DFT results

Calculations on GeMn₂O₆ (No. 12) with HSE06 hybrid DFT yield a calculated Eg (direct) of 3.80 eV, a theoretical density of 4.88 g/cm3 and a signed distance to the hull of all other phases (positive above) of 45 meV per atom.
With HSE06 hybrid DFT, we obtain for erbium(III) chloride (No. 58) (remark: 4f levels left out) a calculated Eg (direct) of 6.16 eV.
Calculations on KMo2O4 (P-1) with HSE06 hybrid DFT yield a calculated Eg (direct) of 0.84 eV, a theoretical density of 5.13 g/cm3 and a signed distance to the hull of all other phases (positive above) of -19 meV per atom.
With r2SCAN+U, we obtain for TlCuO (Pnma) a calculated Eg (direct) of 1.59 eV and a calculated band gap with SOC of 1.26 eV.
Calculations on BaGa₂La₂O₈Pb (No. 2) with HSE06 hybrid DFT yield a calculated Eg (direct) of 4.76 eV and a calculated band gap with SOC of 4.46 eV.
With HSE06 hybrid DFT, we obtain for Ag₅NaO₉Si₃ (No. 14) a calculated Eg (direct) of 2.65 eV.
With HSE06 hybrid DFT, we obtain for Mg₆Se₇ (No. 164) a calculated Eg (direct) of 2.03 eV.
With r2SCAN+U, we obtain for nickel selenate (No. 63) a calculated Eg (direct) of 3.64 eV.
Calculations on potassium fluoride (No. 194) with HSE06 hybrid DFT yield a calculated Eg (direct) of 8.02 eV. Measurements on KF (rock salt, Fm-3m) find a band gap of 10.8 eV (mostly low-temperature values).
Calculations on Mn2Fe2PS3 (Amm2) with r2SCAN meta-GGA yield a calculated Eg (direct) of 0.05 eV.
With HSE06 hybrid DFT, we obtain for AsO₄Sb (No. 11) a calculated Eg (direct) of 4.91 eV.
With HSE06 hybrid DFT, we obtain for WZ gallium(III) arsenide a calculated Eg (direct) of 1.35 eV. When GaAs (cubic, F-43m) is measured, the band gap is 1.4 eV (298 K).